First-principles data

- Co2AlGe2 (cobalt aluminum germanide) [P-3m1, #164]: DFT-PBEsol c33 362.5 GPa, c44 62.01 GPa, VRH Poisson's ratio 0.296, polycrystalline longitudinal sound velocity 5.916 km s⁻¹, polycrystalline shear wave velocity 3.182 km s⁻¹, Debye temperature (elastic) 447.5 K
- Cs2RbZn3H9 [R-3m]: DFT-PBEsol c33 93.17 GPa, c44 13.96 GPa, VRH Poisson's ratio 0.266, polycrystalline longitudinal sound velocity 3.621 km s⁻¹, polycrystalline shear wave velocity 2.044 km s⁻¹, Debye temperature (elastic) 282.4 K
- LaSc2Ga2 [I4/mmm]: DFT-PBEsol c33 127.9 GPa, c44 44.35 GPa, VRH Poisson's ratio 0.269, polycrystalline longitudinal sound velocity 4.733 km s⁻¹, polycrystalline shear wave velocity 2.659 km s⁻¹, Debye temperature (elastic) 308.3 K
- TaZrN (tantalum zirconium nitride) [P4/nmm, #129]: DFT-r2SCAN c33 270.5 GPa, c44 40.31 GPa, VRH Poisson's ratio 0.350, polycrystalline longitudinal sound velocity 5.252 km s⁻¹, polycrystalline shear wave velocity 2.522 km s⁻¹, Debye temperature (elastic) 343.7 K
- Rb4OBrI [I4mm, #107]: DFT-PBEsol c33 26.69 GPa, c44 3.35 GPa, VRH Poisson's ratio 0.297, polycrystalline longitudinal sound velocity 2.476 km s⁻¹, polycrystalline shear wave velocity 1.331 km s⁻¹, Debye temperature (elastic) 132.4 K
- BaHfV2O8 [P-3m1]: BEEF-vdW c33 86.11 GPa, c44 29.33 GPa, VRH Poisson's ratio 0.298, polycrystalline longitudinal sound velocity 4.872 km s⁻¹, polycrystalline shear wave velocity 2.613 km s⁻¹, Debye temperature (elastic) 336.4 K
- Ba2P (barium phosphide) [I4_1/amd, #141]: GAM c33 18.97 GPa, c44 8.70 GPa, VRH Poisson's ratio 0.258, polycrystalline longitudinal sound velocity 2.979 km s⁻¹, polycrystalline shear wave velocity 1.702 km s⁻¹, Debye temperature (elastic) 153.4 K
- ZrGa2Al [P4/mmm]: DFT-PBEsol c33 174.3 GPa, c44 57.36 GPa, ħω_p (directional average) 7.208 eV, ħω_p,ab 7.311 eV, Drude plasma frequency for light polarized along c 6.998 eV, directionally averaged resistivity–mean free path product 8.816 10⁻¹⁶ Ω m²
- Ru2Ni3Ag [P4/mmm]: DFT-r2SCAN c33 270.0 GPa, c44 116.5 GPa, VRH Poisson's ratio 0.307, polycrystalline longitudinal sound velocity 5.669 km s⁻¹, polycrystalline shear wave velocity 2.994 km s⁻¹, Debye temperature (elastic) 428.2 K
- NaPdO6Br [P312]: DFT (LDA) c33 58.40 GPa, c44 22.84 GPa, VRH Poisson's ratio 0.275, polycrystalline longitudinal sound velocity 5.167 km s⁻¹, polycrystalline shear wave velocity 2.878 km s⁻¹, Debye temperature (elastic) 420.5 K
- NaAgF6 [R-3]: DFT (LDA) c33 50.71 GPa, c44 16.24 GPa, VRH Poisson's ratio 0.364, polycrystalline longitudinal sound velocity 3.583 km s⁻¹, polycrystalline shear wave velocity 1.657 km s⁻¹, Debye temperature (elastic) 240.7 K
- Na2CdO2 [I4/mmm]: DFT-PBEsol c33 172.6 GPa, c44 6.34 GPa, VRH Poisson's ratio 0.328
- SrPdZnAl2 intermetallic [I4mm, #107]: DFT-HSE06 c33 98.21 GPa, c44 37.36 GPa, VRH Poisson's ratio 0.293, polycrystalline longitudinal sound velocity 4.570 km s⁻¹, polycrystalline shear wave velocity 2.473 km s⁻¹, Debye temperature (elastic) 299.1 K
- Hf2SSe2Te [P3m1, #156]: rVV10 c33 41.25 GPa, c44 7.50 GPa, VRH Poisson's ratio 0.266
- Nb2Ta3CN4 [P-6m2, #187]: DFT-PBEsol c33 827.1 GPa, c44 206.4 GPa, VRH Poisson's ratio 0.228, polycrystalline longitudinal sound velocity 7.216 km s⁻¹, polycrystalline shear wave velocity 4.286 km s⁻¹, Debye temperature (elastic) 640.1 K
- Sc3PtGa2Al3 intermetallic [P-62m, #189]: DFT-PBEsol c33 201.0 GPa, c44 97.77 GPa, VRH Poisson's ratio 0.210, polycrystalline longitudinal sound velocity 6.062 km s⁻¹, polycrystalline shear wave velocity 3.673 km s⁻¹, Debye temperature (elastic) 466.8 K